At the r2SCAN+rVV10 level, wz-AlN:Mg,Zr with 16.7% Mg and 16.7% Zr as percentages of all cation sites ((0001)-oriented film at -1% biaxial strain, single Al32Mg8Zr8N48 special quasirandom structure) shows a cell volume normalized per cation site of 22.72 Å³, an axial ratio of 1.585, an average internal structural parameter u of 0.3860 and a mean biaxial stress (tension positive) of -3.3 GPa.
At the ωB97X-D3(BJ) level, gaseous SeH(CF3)⁻ (doublet, anion of: hydrido(trifluoromethyl)selenium) shows a selenium–hydrogen distance of 1.464 Å, a selenium–carbon distance of 2.615 Å and a bond angle ∠(C–Se–H) of 81 deg.
According to harmonic transition-state theory on RPBE//rev-vdW-DF2, the reaction CO* → C* + O* on Al/Co-terminated CoAl(110) has a log10 of the forward rate constant in s⁻¹ at 200 °C of -12.3, a log10 of the forward rate constant in s⁻¹ at 300 °C of -8.1, a log10 of the forward rate constant in s⁻¹ at 400 °C of -5.1, a base-10 logarithm of the per-site reverse rate constant in s⁻¹ at 300 °C and unit coverages of 0.4 and a log₁₀ of the surface reaction probability per collision from the gas phase at 300 °C of -7.8.
According to optB88-vdW//r2SCAN+rVV10, the reaction Ru(dmbd)(CO)3 → Ru(dmbd)(CO)2* + CO* (Ru(dmbd)(CO)3 = tricarbonyl(2,3-dimethylbutadiene)ruthenium) at a full inhibitor layer of trimethoxy(propyl)silane (bound by Si(nPr)(OMe)3 → SiC5H13O2* + CH3O*; 1.7 per nm²) on bare (100) face of TiN (slab cell with a surface area of 1.78 nm²) (remark: not checked against measurements; an unconfirmed saddle) has a TS energy relative to separated reactants of 0.77 eV and an ETS(inhibited) − ETS(uninhibited), each at its best site of 1.61 eV.